First-principles data

Q: What does DFT-PBEsol give for oxygen incorporated on the nitrogen sublattice (O(N)) (site 2 of 2) in Ga2NAs (P3m1, No. 156) (1 out of 8)?
A: The lattice parameter along the a axis is 3.646 Å, the lattice constant c is 11.77 Å, the mean dopant-site bond length (CN = 4) is 2.254 Å and the lattice volume change on a per-atom basis is 2.675 %.

Q: What does PBE+D3(BJ) give for germanium incorporated on the gallium sublattice (Ge(Ga)) in hexagonal GaTe (P63/mmc, No. 194) (1 out of 16)?
A: The lattice parameter along the a axis is 4.080 Å, the lattice constant c is 16.64 Å, the mean dopant-site bond length (CN = 4) is 2.691 Å and the lattice volume change on a per-atom basis is 0.090 %.

Task: estimate the DFT-PBE result for tungsten incorporated on the tantalum sublattice (W(Ta)) in TaNbCo6 (P4/mmm, No. 123) (1 out of 4).
Answer: lattice parameter along the a axis 3.627 Å, lattice constant c 7.247 Å, mean dopant-site bond length (CN = 12) 2.538 Å and lattice volume change on a per-atom basis -0.434 %

Q: What does DFT-PBE give for TaNbC2 (R-3m, No. 166)?
A: The lattice parameter along the a axis is 3.168 Å and the lattice constant c is 31.06 Å.

Task: estimate the DFT-r2SCAN result for zinc-blende AlAs (F-43m, No. 216).
Answer: lattice parameter along the a axis 5.677 Å, ρ_calc 3.700 g/cc, average nearest-neighbor distance 2.458 Å and mean Al–neighbor distance (4 nearest neighbors) 2.458 Å
Measurements on AlAs (F-43m) find a = 5.66 Å (298 K) and a density of 3.7 g/cm³.

Task: estimate the DFT-PBE result for S substituting for N (next to 4 Mo and 2 W) in WMoN2 (Pmm2) (25% S).
Answer: lattice parameter along the a axis 2.957 Å, length of lattice vector b 2.971 Å, lattice constant c 5.187 Å, mean dopant-site bond length (CN = 6) 2.360 Å and lattice volume change on a per-atom basis 10.59 %

Task: estimate the DFT-PBEsol result for NiS (P42/mmc).
Answer: lattice parameter along the a axis 3.275 Å, lattice constant c 5.694 Å, ρ_calc 4.934 g/cc, average nearest-neighbor distance 2.170 Å and smallest interatomic separation 2.170 Å
Experiment gives NiS (rhombohedral, R3m) a density of 5.374 g/cm³ (calculated from X-ray cell).

Task: estimate the DFT-PBE result for tin incorporated on the aluminum sublattice (Sn(Al)) in FeAl2F9 (P-3m1, No. 164) (with 16.7% tin).
Answer: lattice parameter along the a axis 5.366 Å, lattice constant c 6.623 Å, mean dopant-site bond length (CN = 6) 1.969 Å and lattice volume change on a per-atom basis 4.769 %

Q: What does DFT-PBE give for indium incorporated on the cadmium sublattice (In(Cd)) (site 2 of 3) in Cd3Zn2S5 (Cm, No. 8) (1 out of 9)?
A: The lattice parameter along the a axis is 13.45 Å, the length of lattice vector b is 4.048 Å, the lattice constant c is 10.01 Å, the mean dopant-site bond length (CN = 4) is 2.584 Å and the lattice volume change on a per-atom basis is 1.345 %.

Task: estimate the DFT-PBEsol result for germanium incorporated on the gallium sublattice (Ge(Ga)) (site 3 of 3) in Ga3Al2As4Sb (Cm, No. 8) (1 out of 9).
Answer: lattice parameter along the a axis 7.135 Å, length of lattice vector b 4.115 Å, lattice constant c 16.77 Å, mean dopant-site bond length (CN = 4) 2.520 Å and lattice volume change on a per-atom basis 0.656 %

Task: estimate the DFT-r2SCAN result for cadmium incorporated on the indium sublattice (Cd(In)) (site 2 of 2) in In2GaP3 (P3m1, No. 156) (1 out of 8).
Answer: lattice parameter along the a axis 4.053 Å, lattice constant c 10.04 Å, mean dopant-site bond length (CN = 4) 2.524 Å and lattice volume change on a per-atom basis -0.318 %

Task: estimate the DFT-PBE result for hydrogen incorporated on the oxygen sublattice (H(O)) (site 3 of 8) in MgZn7O8 (Pm, No. 6) (1 out of 16).
Answer: lattice parameter along the a axis 5.685 Å, length of lattice vector b 3.294 Å, lattice constant c 10.61 Å, mean dopant-site bond length (CN = 4) 2.093 Å and lattice volume change on a per-atom basis 0.918 %

Q: What does DFT-PBEsol give for CSi7 (Cm)?
A: The lattice parameter along the a axis is 12.13 Å, the length of lattice vector b is 3.628 Å, the lattice constant c is 6.343 Å, the ρ_calc is 2.521 g/cc, the average nearest-neighbor distance is 2.129 Å and the lattice parameter β (conventional cell) is 100.1 degrees.

Q: What does DFT-PBEsol give for wurtzite MgSe?
A: The lattice parameter along the a axis is 4.219 Å, the lattice constant c is 6.782 Å, the ρ_calc is 3.280 g/cc, the average nearest-neighbor distance is 2.569 Å and the smallest interatomic separation is 2.569 Å.
When it is measured, a = 4.145, c = 6.723 Å (hexagonal). When MgSe (phase not stated) is measured, the density is 4.21 g/cm³.

Task: estimate the DFT (LDA) result for barium incorporated on the yttrium sublattice (Ba(Y)) (site 2 of 2) in Y2Sc3AlN6 (P3m1, No. 156) (with 25% barium).
Answer: lattice parameter along the a axis 3.209 Å, lattice constant c 15.98 Å, mean dopant-site bond length (CN = 6) 2.723 Å and lattice volume change on a per-atom basis 3.632 %

Task: estimate the DFT-PBEsol result for phosphorus incorporated on the oxygen sublattice (P(O)) (3-fold site) in MgTiO3 (C2/m, No. 12) (1 out of 18).
Answer: lattice parameter along the a axis 11.44 Å, length of lattice vector b 2.964 Å, lattice constant c 6.551 Å, mean dopant-site bond length (CN = 3) 2.147 Å and lattice volume change on a per-atom basis 3.651 %

Task: estimate the DFT-PBEsol result for lead incorporated on the titanium sublattice (Pb(Ti)) (site 1 of 2) in ZrTi3N4 (C2/m, No. 12) (with 8.33% lead).
Answer: lattice parameter along the a axis 10.17 Å, length of lattice vector b 3.093 Å, lattice constant c 5.379 Å, mean dopant-site bond length (CN = 6) 2.358 Å and lattice volume change on a per-atom basis 4.457 %

Task: estimate the DFT-PBEsol result for aluminum incorporated on the vanadium sublattice (Al(V)) in a sheet of VSe2 (in-plane biaxial strain ε = +1.6%, substitution fraction 1/12) (remark: not the ground state).
Answer: lattice parameter along the a axis 3.313 Å, thickness between the outermost atoms 3.180 Å, mean dopant-site bond length (CN = 6) 2.487 Å and relative change in area per atom 0.000 %

Task: estimate the DFT-PBE result for ScGa3O6 (P1, No. 1).
Answer: lattice parameter along the a axis 3.110 Å, length of lattice vector b 5.880 Å, lattice constant c 6.544 Å, ρ_calc 5.249 g/cc, average nearest-neighbor distance 1.928 Å and mean Sc–neighbor distance (4 nearest neighbors) 2.034 Å

Task: estimate the DFT-PBEsol result for I substituting for Te in Mg4S3Te (P3m1) (1 in 4).
Answer: lattice parameter along the a axis 4.121 Å, lattice constant c 13.58 Å, mean dopant-site bond length (CN = 4) 2.998 Å and lattice volume change on a per-atom basis 0.120 %

Task: estimate the DFT-PBEsol result for vanadium incorporated on the tantalum sublattice in ZrTaNb2N4 (P3m1, No. 156) (1 out of 4).
Answer: lattice parameter along the a axis 2.986 Å, lattice constant c 10.99 Å, mean dopant-site bond length (CN = 6) 2.155 Å and lattice volume change on a per-atom basis -1.069 %

Q: What does DFT-PBEsol give for As substituting for P in BaMn2P2 (I4/mmm) (1 in 10)?
A: The lattice parameter along the a axis is 3.758 Å, the lattice constant c is 12.67 Å, the mean dopant-site bond length (CN = 4) is 2.348 Å and the lattice volume change on a per-atom basis is 0.907 %.

Q: What does DFT-PBEsol give for copper incorporated on the nickel sublattice (Cu(Ni)) in CaNi2Si (P63/mmc, No. 194) (1 out of 16)?
A: The lattice parameter along the a axis is 3.960 Å, the lattice constant c is 9.721 Å, the mean dopant-site bond length (CN = 6) is 2.397 Å and the lattice volume change on a per-atom basis is 0.385 %.

Task: estimate the PBE+D3(BJ) result for InGa3Te2Se2 (P3m1).
Answer: lattice parameter along the a axis 4.006 Å and lattice constant c 16.21 Å